r2SCAN+U run on MnSc₂O₄ (Fd3̄m), (111) surface, terminated by a half-occupied layer of Sc, with Mn beneath finished: surface energy γ = 1.67 J/m^2
r2SCAN+U run on CaCrP2O7 (P-1), (100) surface, ending in O over O, O and Ca finished: ESS − EV (filled surface states) = 0.42 eV, lowest empty surface level below the bottom of the conduction band = 0.92 eV, mean of the two principal surface stresses (tension positive) = 2.4 N/m
r2SCAN+rVV10 with HSE06 band edges run on Mg₂Al₂Se₅ (P3̄m1), point defect V_Al finished: (+/-) charge transition level above the VBM = 0.64 eV, (+/-) charge transition level below the CBM = 1.50 eV, (-/2-) charge transition level above the VBM = 0.91 eV, (-/2-) charge transition level below the CBM = 1.22 eV, (2-/3-) charge transition level above the VBM = 1.07 eV, (2-/3-) charge transition level below the CBM = 1.06 eV
r2SCAN+rVV10 with HSE06 band edges run on SiSe₂ (I4̄2d), point defect V_Se finished: number of unpaired spins in charge state +2 = 0.00, number of unpaired spins in charge state 0 = 0.00, number of unpaired spins in charge state -1 = 1, number of unpaired spins in charge state -2 = 0.00
r2SCAN run on Bi₄V₂O₁₁ (Cm), (111) surface, terminated by a half-occupied layer of O, with Bi and Bi beneath, from the bulk band edges finished: E_vac − E_VBM = 5.71 eV
r2SCAN with HSE06 band edges run on Be₂TeSe (I4̄2d), point defect As_Se, in the growth that favours it most finished: formation energy with the Fermi level at midgap = 0.10 eV
r2SCAN run on YCu₇O₁₂ (Im3̄), (110) surface, terminated by a half-occupied layer of O, with 2 O and O beneath finished: work function φ = 6.27 eV
r2SCAN run on MgHfPt₆ (P4/mmm), (100) surface, MgHfPt₂-terminated, with 4 Pt beneath and, on the other side, terminated by 4 Pt, with MgHfPt₂ beneath finished: avg. surface energy γs = 2.24 J/m^2, mean direction-averaged surface stress (tensile positive) = 1.9 N/m
r2SCAN+rVV10 run on Sb₃AsSe₆ (P2₁/m), (102̄) surface, Se-terminated, with Se and SbAsSe₃ beneath finished: surface relaxation Δz of the outer Se atoms (relative to the slab center, outward positive) = 0.18 Å
r2SCAN run on Mg₂In₃Sn₃ (Pmmm), (001) surface, MgIn-terminated, with InSn beneath finished: work function φ = 3.93 eV
r2SCAN with HSE06 band edges run on Bi₂Si₂O₇ (C2/m), vanadium incorporated on the bismuth sublattice finished: number of unpaired spins in charge state +2 = 0.00, number of unpaired spins in charge state +1 = 1, number of unpaired spins in charge state 0 = 2, number of unpaired spins in charge state -1 = 3
r2SCAN with HSE06 band edges run on SrZr(PO4)2 (P-1), Sr on Zr's site (remark: further charges may be stable) finished: PL FWHM (300 K, electron capture, initial charge -1) = 0.83 eV